DFT results

Compound  Symmetry  Case  measured  Method  Remark  Result
Ba2MgAu  R3m  (11-20) surface, 14.2 Å film  -  r2SCAN+SOC  doubtful: it includes the strain energy of another functional's geometry  surface energy γ 0.45 J m-2
Sr2VPO7  Cm  Na substituting for Sr, 1 in 6  -  HSE  doubtful: the cell isn't fully relaxed  energy of substitution 5.62 eV
Ag₂CrO₂  P-3m1, trigonal  neutral antisite silver on the chromium sublattice (Ag_Cr), cell size N_atoms = 35  -  r2SCAN+rVV10  -  D(E) averaged from about 0.4 eV below to about 0.4 eV above E_F 0.268 states/eV per atom; spin polarisation in the vicinity of the Fermi level 78.88 %; total magnetic moment per cell 14.26 μB; max. atomic spin moment m_s 2.320 μB
BaSnCuSe₃  -  slab model of the (001) surface, thickness t ≈ 9 Å (ordered-cell indices), Te substitution at the outermost Se sites  -  GGA-PBEsol  -  D(E) averaged from about 0.2 eV below to about 0.2 eV above E_F 0.310 states/eV per atom
Li₆UO₆  R-3m, rhombohedral  nitrogen on the oxygen site (N_O), substituted fraction x = 1/24  -  r²SCAN  -  energy of substitution 5.54 eV
Cu₇Zn₂  P-62m, hexagonal  -  -  r²SCAN  -  D(E) averaged from about 0.2 eV below to about 0.2 eV above E_F 0.275 states/eV per atom
La2Co7PtSi2  C2/m  -  -  DFT-LDA  -  magnetization M 0.39 μB per atom
ordered Hf₀.₈Zr₀.₂C  I4/mmm, tetragonal  neutral hafnium interstitial (Hfᵢ), cell size N_atoms = 50  -  r²SCAN  -  maximum host-atom displacement Δr_max 0.458 Å
Cu3Au-type Ni₃Sn  -  iridium on the nickel site (Ir_Ni), substituted fraction x = 1/24  -  HISS  -  D(E) averaged from about 0.4 eV below to about 0.4 eV above E_F 0.469 states/eV per atom
Y₂Mn₂ReNiSi₄  I-4, tetragonal  -  -  vdW-DF2  doubtful: it includes the strain energy of another functional's geometry  mixing energy relative to Y₂Mn₃NiSi₄ and Y₂Re₃NiSi₄ in the P-4m2 structure -3.457 meV atom⁻¹
Ru₄RhAl₅ (1 0 1) surface  P4/m, tetragonal  10.8 Å thick layer  -  HSE  doubtful: it includes the strain energy of another functional's geometry  surface energy γ 2.79 J m-2
CuInTe₂ (1 0 0) surface  Pmn2₁, orthorhombic  6.6 Å thick layer  bulk CuInTe2 (chalcopyrite, I-42d): band gap 1.01 eV  HSE  -  calculated E_g 1.18 eV